{"compound": "Zn2CdMg2Se5", "space_group": "I-4m2", "method": "r2SCAN", "phononic thermal conductivity κph parallel to the crystallographic a axis at room temperature from the BTE at the r2SCAN level [W/mK]": 8.47, "BTE-calculated b-direction phonon thermal conductivity κph at room temperature in r2SCAN [W/mK]": 8.47, "lattice thermal conductivity along the c axis at room temperature (BTE, r2SCAN) [W/mK]": 4.55, "κ-weighted median phonon MFP (r2SCAN, BTE, 300 K) [nm]": 62.9, "Tr(κL)/3 of the isotopically pure material at room temperature (BTE, r2SCAN functional) [W/mK]": 7.47, "fractional four-phonon contribution to the inverse lifetime of heat-carrying phonons at room temperature from Boltzmann transport theory at the r2SCAN level [%]": 18.0}
{"compound": "holmium orthoferrite (HoFeO3)", "method": "r2SCAN", "remark": "without scattering by spins", "phononic thermal conductivity κph parallel to the crystallographic a axis at room temperature from the BTE at the r2SCAN level [W/mK]": 4.87, "BTE-calculated b-direction phonon thermal conductivity κph at room temperature in r2SCAN [W/mK]": 4.59, "lattice thermal conductivity along the c axis at room temperature (BTE, r2SCAN) [W/mK]": 5.11, "Tr(κL)/3 of the isotopically pure material at room temperature (BTE, r2SCAN functional) [W/mK]": 4.88, "r2SCAN Boltzmann-transport lattice thermal conductivity κl along the best-conducting direction at room temperature [W/mK]": 5.11}
{"compound": "GaCa3As3", "space_group": "Pnma", "method": "r2SCAN", "phononic thermal conductivity κph parallel to the crystallographic a axis at room temperature from the BTE at the r2SCAN level [W/mK]": 1.52, "BTE-calculated b-direction phonon thermal conductivity κph at room temperature in r2SCAN [W/mK]": 3.06, "lattice thermal conductivity along the c axis at room temperature (BTE, r2SCAN) [W/mK]": 1.29, "κ-weighted median phonon MFP (r2SCAN, BTE, 300 K) [nm]": 14.4, "Tr(κL)/3 of the isotopically pure material at room temperature (BTE, r2SCAN functional) [W/mK]": 1.97, "fractional four-phonon contribution to the inverse lifetime of heat-carrying phonons at room temperature from Boltzmann transport theory at the r2SCAN level [%]": 6.1}
{"compound": "HgMgSe2", "space_group": "Pmn21", "method": "r2SCAN+rVV10", "phononic thermal conductivity κph parallel to the crystallographic a axis at room temperature from the BTE at the r2SCAN level [W/mK]": 1.06, "BTE-calculated b-direction phonon thermal conductivity κph at room temperature in r2SCAN [W/mK]": 0.43, "lattice thermal conductivity along the c axis at room temperature (BTE, r2SCAN) [W/mK]": 0.71, "κ-weighted median phonon MFP (r2SCAN, BTE, 300 K) [nm]": 6.9, "Tr(κL)/3 of the isotopically pure material at room temperature (BTE, r2SCAN functional) [W/mK]": 0.75, "fractional four-phonon contribution to the inverse lifetime of heat-carrying phonons at room temperature from Boltzmann transport theory at the r2SCAN level [%]": 37.0}